{"formula": "tetragonal SrIrZnGa2", "sg": "P4/mmm", "xc": "r²SCAN", "absorption of a small sphere in water (400 to 700 nm) [μm²/μm³]": 9.1, "absorption of a small sphere in water (700 to 1350 nm) [μm²/μm³]": 4.5}
{"formula": "Sr2LaRh4Sn3", "sg": "P-4m2", "xc": "r²SCAN", "permittivity at 633 nm (ε1)": 4.8, "permittivity at 633 nm (ε2)": 15}
{"formula": "hexagonal Sm3MnGaS7", "sg": "P63", "xc": "r²SCAN", "remark": "4f levels left out; 4f moments left out", "gap slope with pressure [meV/GPa]": -16.9, "theoretical gap slope with log volume [eV]": 1.06, "theoretical least direct gap slope with log volume [eV]": 1.07, "log moment slope with log volume": 0.16, "hydrostatic bulk modulus [GPa]": 62.8}
{"formula": "rhombohedral Ba2PdZn", "sg": "R3m", "xc": "r2SCAN+rVV10", "bulk modulus [GPa]": 20}
{"formula": "tetragonal Hf4Fe5Al", "sg": "P4/mmm", "xc": "r²SCAN", "states at the Fermi level per eV per atom of its element (Hf 5d)": 0.21, "states at the Fermi level per eV per atom of its element (Fe 3d)": 0.26, "states at the Fermi level per eV per atom of its element (Al 3p)": 0.19}
{"formula": "HoAuGe", "sg": "P63mc", "xc": "r²SCAN", "electrons per atom (filled shells, Ho 5d)": 2.2, "band centre from the Fermi level (filled shells, Ho 5d) [eV]": -3.77, "electrons per atom (filled shells, Au 5d)": 9.5, "band centre from the Fermi level (filled shells, Au 5d) [eV]": -6.07, "electrons per atom (filled shells, Ge 4s)": 1.4, "band centre from the Fermi level (filled shells, Ge 4s) [eV]": -9.70}
{"formula": "orthorhombic AgMnPdO4", "sg": "Imma", "xc": "r2SCAN+U", "distance to the next valence band of its spin [eV]": 0.20}
{"formula": "orthorhombic Mn11Ge8", "sg": "Pnma", "xc": "r²SCAN", "electrons per atom (filled shells, Mn 3d)": 5.8, "band centre from the Fermi level (filled shells, Mn 3d) [eV]": -2.58, "electrons per atom (filled shells, Ge 4s)": 1.5, "band centre from the Fermi level (filled shells, Ge 4s) [eV]": -9.47, "electrons per atom (filled shells, Ge 4p)": 3.2, "band centre from the Fermi level (filled shells, Ge 4p) [eV]": -4.01}